## Sn5Ge7 (space group P3)
PBE results
volume: 28.9 Å³/atom

## Al2PSb (space group R-3m)
PBEsol results
volume: 19.3 Å³/atom

## trigonal AgCuBr2 (space group P3m1, trigonal), biaxially strained by +1% in the (0001) plane
PET-OMat-S (machine-learned potential) results
volume: 27.0 Å³/atom

## monoclinic ZrPtNi2Si4 (space group Pm, monoclinic)
PBEsol results
volume: 14.4 Å³/atom